Computed values

* Bi2 Ca1 O6 (P3̄1m, No. 162): DD-PBE0 calculated widest gap near the Fermi level 3.181 eV, calculated gap between filled and empty levels 3.181 eV
* Ga2 In2 S1 Te3 (R3m, No. 160), neutral Te on the In site (next to 3 S and 3 Te), 32-atom cell: HSE density of states within about 0.4 eV of the Fermi level 0.333 states/eV per atom
* Al1 Ru1 Zr1 (P31m, No. 157), Sn substitutional on Al, 1 in 9: GGA-PBEsol density of states within about 0.4 eV of the Fermi level 0.668 states/eV per atom
* Al5 Mo1 (C2/c, No. 15): HISS+SOC density of states within about 0.4 eV of the Fermi level 0.209 states/eV per atom
* Cu2 Pd1 Sn4 (101̄1) surface (R3̄m, No. 166), 7.3 Å film: r²SCAN mean distance to the nearest neighbour 2.638 Å, distance between the film's outermost nuclei 5.613 Å, shortest distance between two atoms 2.572 Å
* S2 Se6 Ta1 W3 (Pmm2, No. 25), Br substitutional on Se (site 1 of 3), 1 in 12: r2SCAN+rVV10 substitution energy 0.61 eV
* Pb4Cd3Te3Se4 (Cm): MS-B86bl (remark: doubtful: the gap is so narrow that the bands may be inverted) electron effective mass 0.25 m_e
* As1 Cu1 In2 S2 (100) surface (I4̄m2, No. 119), 4.1 Å film: rev-vdW-DF2 ionization potential 5.19 eV